DFT results

At the DFT-PBE level, InAl2N3 [No. 156] (+3% uniaxial strain along [11-20]) (remark: without LO-TO splitting) shows a top optical phonon of 755 cm⁻¹.

At the PET-OMat-S (machine-learned potential) level, MnFe2CoPt2 [No. 10] shows a bulk modulus of 188 GPa.

At the PBE+D3 level, Si2CO6 [No. 5] (-1.2% uniaxial strain along [010]) shows a mean electron mass of 0.54 electron masses.

According to DFT-PBE, α-quartz SiO2 [No. 154] (+3% uniaxial strain along [0001]) has a mean transverse strain of -0.240 %.

At the DFT (LDA) level, AlB5N6 [No. 187] shows a volume of 9.6 Å³ per atom.

At the PET-OMat-S (machine-learned potential) level, Fe2IrPdNi4 [No. 47] shows a shear modulus (Hill average) of 92.28 GPa and a Young's modulus (Hill average) of 236.3 GPa.

At the DFT-PBEsol level, Y2InGaO6 [No. 187] (-2% uniaxial strain along [1-100]) shows a lattice constant a of 3.543 Å, a lattice constant c of 11.89 Å, a density of 5.810 g/cm³, a mean distance to the nearest neighbour of 2.053 Å, a shortest distance from Y to its first shell of neighbours of 2.259 Å and a longest distance from Y to its first shell of neighbours of 2.298 Å.

At the DFT-PBEsol level, a two-dimensional crystal of TiSSe shows a density of states within about 0.2 eV of the Fermi level of 0.269 states/eV per atom and a mean in-plane Young's modulus of the sheet of 65.24 N/m.

At the DFT-PBE level, SrI2 [No. 225] shows a bulk modulus of 22 GPa.

According to DFT-PBE, VO2 [No. 14] (on the lattice of HfO2) has a density of states within about 0.4 eV of the Fermi level of 0.393 states/eV per atom, a spin polarisation near the Fermi level of 94.08 % and a largest spin moment on one atom of 1.185 μB.

At the DFT (r2SCAN) level, InGaP2 [No. 123] shows a density of 5.020 g/cm³, a mean distance to the nearest neighbour of 2.603 Å, a lattice constant a of 3.497 Å, a lattice constant c of 6.667 Å and a mean distance from the P site to its 9 nearest neighbours of 2.928 Å.

At the DFT (LDA) level, TiZrN2 [No. 187] shows a density of states within about 0.2 eV of the Fermi level of 0.264 states/eV per atom.

At the PET-OMat-S (machine-learned potential) level, kagome LuMn6Sn6 shows a volume of 17.8 Å³ per atom.

According to DFT-PBE, MnGa4 [Im-3m] (+1.2% biaxial strain in the (001) plane) has a net moment of 0.00 μB per atom.

At the LDA+U level, V2AsPO8 [No. 82] (remark: doubtful) shows a mean electron mass of 3.22 electron masses.

At the DFT-PBE level, CdZn11 [Pmm2] (+1% biaxial strain in the (100) plane) shows a volume of 15.9 Å³ per atom.

At the DFT-PBEsol level, Cd4ZnHgTe6 [No. 6] shows a mean electron mass of 0.04 electron masses.

At the MACE-MPA-0 (machine-learned potential) level, Ba2BiNbO6 [No. 123] shows a shear modulus (Hill average) of 49.60 GPa, a Young's modulus (Hill average) of 128.7 GPa, an elastic constant C11 of 215.6 GPa, an elastic constant C12 of 53.24 GPa, an elastic constant C13 of 51.00 GPa and an elastic constant C33 of 210.0 GPa.

According to HSE06@PBE, Ba3HfZr2O9 [No. 65] (+1% biaxial strain in the (001) plane) has a theoretical band gap of 4.98 eV.

According to SevenNet-l3i5 (machine-learned potential), Pt3NiGeSi3 [Pm] has a volume of 15.0 Å³ per atom.

According to rev-vdW-DF2, MnCl2 [No. 12] (+1.2% biaxial strain in the (001) plane) has a net moment of 0.00 μB per atom.

According to MS2, MnCuZnAl [P4mm] (remark: doubtful: it includes the strain energy of another functional's geometry) has an energy of formation of -0.16 eV per atom.

According to DFT-PBEsol, orthorhombic CsCaI3 has a volume of 42.5 Å³ per atom.

According to CHGNet 0.3.0 (machine-learned potential), In3Ga3AlSb7 [No. 160] (-3% uniaxial strain along [0001]) has a volume of 32.6 Å³ per atom.

At the revPBE level, Ni4PdCuSn2 [No. 166] shows a volume of 14.2 Å³ per atom.

At the DFT-PBEsol level, zinc-blende ZnS [No. 216] (+2.4% uniaxial strain along [111], other dimensions held) shows a static permittivity of 9.3. As measured, unstrained ZnS (sphalerite, F-43m) has a static permittivity of 8.3 (at 10^12 Hz).

According to DFT-PBEsol, Pb2ZrSnO6 [No. 38] has a density of 8.503 g/cm³, a mean distance to the nearest neighbour of 2.137 Å, a lattice constant a of 4.127 Å, a lattice constant b of 8.210 Å, a lattice constant c of 8.303 Å and a mean distance from the Sn site to its 5 nearest neighbours of 2.054 Å.

At the SevenNet-l3i5 (machine-learned potential) level, PdNi3Si4 [Pmc21] (remark: without LO-TO splitting) shows a top optical phonon of 398 cm⁻¹.

According to DFT-PBE, ZrHfSiGe [Pmmm] has an energy of formation of -0.54 eV per atom.

At the DFT (LDA) level, β-PtI2 (+1.5% shear strain between [100] and [010]) shows a theoretical band gap of 0.86 eV.

According to DFT (r2SCAN), HfV2C2Si [No. 156] has a density of states within about 0.2 eV of the Fermi level of 0.596 states/eV per atom.

According to DFT-PBE, Sc2InGaO6 [No. 164] has a mean electron mass of 0.29 electron masses.